Crystal, Space group, Case, Method, Remark, Result
tungsten semicarbide, P-31m, "nitrogen trapped by the carbon vacancy, minimum-energy V_C site, N neighbors: 6 W", r2SCAN, -, shortest N-W distance 2.11 Å; distance of N from the nearest ideal C site (a vacated one) 0.00 Å
O-doped wurtzite AlN with O on 6.25% of anion sites and charge-compensating vacancies on 2.08% of cation sites, -, "(0001) film at -1% biaxial strain, Al47N45O3 cell, uniform polarization reversal through the layered hexagonal structure", r2SCAN, -, spontaneous polarization (half the charge switched along c) 135.3 μC/cm²
anatase TiO2 co-doped with 1 Al substituting for Ti and 1 interstitial Li per 16 formula units, -, "lowest-energy config. found, stress σ = 0, s.g. C2, ideal anatase axes a ≤ b", LDA, the same calculation in r2SCAN+rVV10 missed its lab check, soft-mode share of the ionic permittivity along a 0.18; soft-mode share of the ionic permittivity along b 0.18
amorphous InGaZnO_x (In/Ga/Zn molar ratio 2/1/3), -, "Zn atom (neighbours O at 1.95, 1.98 and 2.02 Å; H at 1.75 Å; nearest metal Zn at 3.11 Å; 1.75 Å from the defect) at interstitial H (charge -1; as H on metal; nearest metals Zn at 1.7 Å, In at 1.9 Å, Zn at 2.9 Å, Zn at 3.4 Å and Ga at 3.5 Å)", r²SCAN ΔSCF, "not checked against measurements; a learned potential made the glass; usually not the lowest form at this charge; includes a lasting rearrangement of the glass; without the cell's charged background, about 0.2 eV higher per unit of positive charge", core-level Zn 2p binding-energy shift (relative to its element's mean in the defect-free film) 0.65 eV
rutile stannic oxide, P42/mnm, "point defect Co(Sn), charge 0, spin 1/2, about D2h symmetry, nucleus: Sn with 6 O at 2.04 to 2.11 Å, 3.66 Å from the atom with the most spin, mean of 4 alike", HSE06, -, net spin on the atom (in its Voronoi cell) 0.000 electrons; net d spin on the atom (in its PAW sphere) -0.001 electrons
the second transition state in the aqueous cleavage of the Si-O bond of SiF3-OSiF3 (a cluster model of SiO2) by HF2⁻, -, "3 further explicit waters, etchant at 1 mol/L, associative path; at this point: Si-F forms and H transfer", B3LYP-D4/C-PCM, -, Si-O distance (bond to the leaving group) 1.691 Å; magnitude of the imaginary frequency 73 cm-1; Si-F distance (forming bond) 2.726 Å; angle between the forming bond and the bond to the leaving group 72 degrees
Cu2O, Pn-3m, "Na on Cu's site next to interstitial H, charge +1", r2SCAN, -, Bader charge of Cu (mean over 3 atoms 3.2 Å from the defect's centre) 0.54 e; Bader charge of O (one atom 3.2 Å from the defect's centre) -1.13 e; Bader charge of Cu (mean over 2 atoms 3.3 Å from the defect's centre) 0.54 e; Bader charge of Cu (one atom 3.7 Å from the defect's centre) 0.46 e; Bader charge of Cu (one atom 3.9 Å from the defect's centre) 0.55 e; Bader charge of Cu (one atom 4.1 Å from the defect's centre) 0.56 e
a-Ga-Zn-O (cation ratio Ga:Zn = 1:5), -, "O atom (neighbours Ga at 1.83 Å (which has 4 O), Zn at 1.94 Å (4 O), Zn at 1.98 Å (5 O)), pristine, quenched model 5, 1 eV broadening, energies calibrated against the measured ZnO peak", r²SCAN with a full core hole, such values missed their lab check; a learned potential made the glass, onset of the O K-edge absorption (where the cross-section reaches 0.25 Mb) 532.15 eV; centroid of the O K-edge absorption (over 528 to 548 eV) 538.55 eV; peak energy of the O K-edge absorption (1st of 3 peaks) 535.7 eV; peak energy of the O K-edge absorption (2nd of 3 peaks) 544.1 eV; peak energy of the O K-edge absorption (3rd of 3 peaks) 546.7 eV